DFT results

r²SCAN run on TiPdGe in P-6m2, (11-20) surface, 8.5 Å film finished: E_surf = 1.8 J/m2
HSE run on BaAuAl2Ge in I4mm, (100) slab, t_film = 11.1 Å (remark: doubtful: it includes the strain energy of another functional's geometry) finished: E_surf = 0.8 J/m2
GGA-PBEsol run on SrAuIn2Ge in I4mm, Hf_Sr, sublattice concentration 1/5 finished: substitution energy = 3.5 eV
PET-OMat-S (machine-learned potential) run on La2CuPd5Al in Cm finished: bulk modulus B = 99 GPa
PET-OMat-S (machine-learned potential) run on Np2Pd2In in P4/mbm (remark: not the ground state) finished: average volume per atom = 23 Å3/atom
B3LYP run on GeS2 in Fdd2 finished: computed largest spacing between adjacent energy levels near the Fermi level = 3.883 eV, computed energy gap between occupied and unoccupied states = 3.883 eV; vs experiment: GeS2 (phase not stated): band gap 3.4 eV
GGA-PBEsol run on ZrPtGa2 in Pnma, (001) slab, t_film = 9.8 Å finished: E_surf = 2.0 J/m2
LDA run on HfSi2O6 in C2/c, Si_Hf^×, supercell size: 36 atoms finished: computed largest spacing between adjacent energy levels near the Fermi level = 4.965 eV, computed energy gap between occupied and unoccupied states = 4.965 eV
HSEsol run on MnB3 in C2/m finished: density of states N(E) averaged over approximately EF ± 0.4 eV = 0.121 states/eV per atom, DOS spin polarization near EF = 3.71 %, largest local magnetic moment (spin contribution) = 1.941 μB
r²SCAN run on PdPtSb2 in P-3m1 finished: density of states N(E) averaged over approximately EF ± 0.2 eV = 0.477 states/eV per atom, average Fermi velocity = 7.168 10⁵ m/s
r²SCAN run on CdHgTe2 in I-42d finished: average volume per atom = 35 Å3/atom
HSE run on Bi2VSbO8 in I-4 (remark: doubtful: the cell and its end members may not have kept one structure) finished: excess enthalpy over a mechanical mixture of I41/a BiVO4 and I41/a BiSbO4 = 12.2 meV/atom
HSE06+D3(BJ) run on WMo4Se10 in Cm (remark: doubtful: it includes the strain energy of another functional's geometry) finished: enthalpy of formation = -0.7 eV/atom
HSE run on Co2GaGe in Fm-3m, (110) surface, 4.0 Å film (remark: doubtful: it includes the strain energy of another functional's geometry) finished: E_surf = 0.8 J/m2
PET-OMAD-S (machine-learned potential) run on Nb2Te3 in C2/m, (100) surface, 6.2 Å film finished: E_surf = 0.2 J/m2
HSE run on Sr2Ag2In in C2/c, (100) slab, t_film = 10.2 Å finished: vacuum work function = 2.5 eV